beta-GaSe in P63/mmc, C substituting for Ga, 1 in 16
functional: SevenNet-0 (machine-learned potential)
remark: doubtful: it includes the strain energy of another functional's geometry
energy of substitution: 4.23 eV

InSbSeTe2 in R3m, #160
functional: rev-vdW-DF2
formation energy per atom: -0.25 eV atom⁻¹

chromium iron cobalt silicide CrFeCoSi in F-43m, #216, (110) slab, 8.0-Å-thick slab
functional: DFT (PBE)
remark: doubtful
work function Φ: 4.72 eV

(110)-oriented GeTe4Zr surface in Cmc21, #36, 3.8-Å-thick slab
functional: r2SCAN meta-GGA
calculated minimum direct band gap: 1.397 eV

(001)-oriented tetragonal BaO2 surface, 6.8-Å-thick slab
functional: LAK
IP: 4.69 eV

(10-10)-oriented Mg6S3SeTe2 surface in P31m, #157, 19.2-Å-thick slab
functional: DFT-LDA
calculated band gap Eg: 2.04 eV

Mo2S3Te in P21/m, sheet, 2 layers
functional: vdW-DF-cx
IP: 5.99 eV

MgZnSe2 in R3m, (11-20) surface, 12.2 Å film
functional: HSE06+D3(BJ)-ATM
calculated band gap Eg: 3.18 eV

(010)-oriented CSi2 surface in C2/m, #12, 4.8-Å-thick slab
functional: DFT (PBE)
γ_surf: 1.44 J/m^2

intermetallic AgCuAl2 in P4mm, #99
functional: DFT-LDA
N(E) within ~0.2 eV of EF: 0.371 states/eV per atom

CdSe in Fm-3m, neutral H interstitial, 32-atom cell
functional: DFT (PBE)
N(E) within ~0.4 eV of EF: 0.075 states/eV per atom

Al12Ir3Ni2Rh6Ru in Fmm2, #42
functional: SevenNet-l3i5 (machine-learned potential)
shear modulus (VRH average): 52.24 GPa
Hill-averaged Young's modulus: 143.9 GPa
frequency of the highest optical mode at Γ in the computed cell: 342.5 cm-1
ΔE_mix vs. Pmmm Ru2Rh3NiAl6 and Pmmm Ir2Rh3NiAl6: -3.806 meV atom⁻¹
Hill-averaged Poisson ratio: 0.378
aggregate compressional wave velocity VP: 5.445 km s⁻¹

CN2Ti3 in C2/m, #12, substitutional Hf on the Ti site (site 1 of 2), 1 in every 15 substituted
functional: r2SCAN meta-GGA
N(E) within ~0.4 eV of EF: 0.331 states/eV per atom

InBPAs in P3m1, (11-20) surface, 3.7 Å film
functional: vdW-DF-C09
IP: 5.37 eV

Bi2Te3 in R-3m
functional: vdW-DF-cx
calculated minimum direct band gap: 0.284 eV
measured: smallest direct gap = 0.18 eV

D019 WCo3 in P63/mmc, Zr substituting for W, 1 in 6
functional: MACE-MPA-0 (machine-learned potential)
energy of substitution: -0.10 eV